Simulation summary

DFT-r2SCAN predicts that AgSc5S8 (C2/m) has a density ρ of 3.37 g/cc, an energy relative to the most stable decomposition products of 50 meV/atom and an E_coh of 5.26 eV/atom.

DFT-r2SCAN predicts that CaMg4Zn (Pmma) has a density ρ of 2.34 g/cc, an energy relative to the most stable decomposition products of 12 meV/atom, an E_coh of 1.84 eV/atom and a total DOS at the Fermi energy of 0.43 per eV per atom.

r2SCAN+rVV10 gives MnPd6Bi (P4/mmm) a density ρ of 11.86 g/cc, an energy relative to the most stable decomposition products of 1 meV/atom, an E_coh of 4.40 eV/atom and a total DOS at the Fermi energy of 0.56 per eV per atom.

DFT-r2SCAN gives La3Ni3Sn (P63/m) a density ρ of 6.88 g/cc, an energy relative to the most stable decomposition products of 34 meV/atom, an E_coh of 4.61 eV/atom and a total DOS at the Fermi energy of 0.60 per eV per atom.

r2SCAN+rVV10 predicts that Ca2CuAg (Amm2) has a density ρ of 4.20 g/cc, an energy relative to the most stable decomposition products of 25 meV/atom, an E_coh of 3.10 eV/atom and a total DOS at the Fermi energy of 0.56 per eV per atom.

r2SCAN+rVV10 gives C6O3N6 (P63/m) a density ρ of 1.79 g/cc, an energy relative to the most stable decomposition products of 507 meV/atom and an E_coh of 5.50 eV/atom.

r2SCAN+rVV10 gives orthorhombic nickel germanide (NM calculation) a density ρ of 8.29 g/cc, an E_coh of 4.77 eV/atom and a total DOS at the Fermi energy of 0.279 per eV per atom.

DFT-r2SCAN predicts that La2Mg5Ag5 (Pmmm) has a density ρ of 5.75 g/cc, an energy relative to the most stable decomposition products of 7 meV/atom, an E_coh of 2.80 eV/atom and a total DOS at the Fermi energy of 0.64 per eV per atom.

r2SCAN+rVV10 gives Bi2I4O13 (P2_12_12_1) a density ρ of 6.44 g/cc, an energy relative to the most stable decomposition products of -2 meV/atom and an E_coh of 3.20 eV/atom.

DFT-r2SCAN predicts that ScZrN (P-6m2) has a density ρ of 5.22 g/cc, an energy relative to the most stable decomposition products of 86 meV/atom, an E_coh of 6.21 eV/atom and a total DOS at the Fermi energy of 0.31 per eV per atom.

DFT-PBEsol predicts that Zr3Zn3O (Fd-3m) has a density ρ of 7.50 g/cc, an energy relative to the most stable decomposition products of -18 meV/atom and a total DOS at the Fermi energy of 0.74 per eV per atom.

DFT-r2SCAN predicts that BiCd2SbO6 (P2_1) has a density ρ of 8.12 g/cc, an energy relative to the most stable decomposition products of 3 meV/atom and an E_coh of 3.82 eV/atom.

DFT-r2SCAN gives Sr2HfS4 (Pbca) a density ρ of 4.40 g/cc, an energy relative to the most stable decomposition products of 48 meV/atom and an E_coh of 5.26 eV/atom.

r2SCAN+rVV10 gives Sr2CaF6 (P-3m1) a density ρ of 4.03 g/cc, an energy relative to the most stable decomposition products of 12 meV/atom and an E_coh of 5.54 eV/atom.

r2SCAN+U gives Cu7MnCr8O32 (P-1) a density ρ of 4.17 g/cc and an energy relative to the most stable decomposition products of 16 meV/atom.

DFT-HSE06 gives Ag8Ga7AlO16 (R-3m) a density ρ of 7.12 g/cc and an energy relative to the most stable decomposition products of 3 meV/atom.